Computed values

1. β-Si3N4(0001) with 6.0 NH2 and 6.0 NH per nm², band of the N-H stretch of weakly hydrogen-bonded NH2 bonded to Hf and Si (the lower in wavenumber of 2 such; one mode per cell) at the reacting site after the step N-HfCl3* + NH3 → N-HfCl2(NH2)* + HCl (earlier: HfCl4 binds at N-H and loses Cl as HCl), 1.5 nm² cell: rev-vdW-DF2 (remark: not checked against measurements; the product may have lower forms) infrared band strength per cell for out-of-plane polarisation 32 km/mol
2. pristine Si(001)(2×1), band of the bend of SiH bonded to two Cl and Ge (the lower in wavenumber of 2 such; one mode per cell) at the reacting site after the step SiH2Cl2(g) → SiHCl2* + H* (at the two atoms of one dimer (bare Ge and bare Ge)), 2.4 nm² surface cell: GGA-PBEsol (remark: not checked against measurements; the product may have lower forms) infrared band strength per cell for out-of-plane polarisation 76 km/mol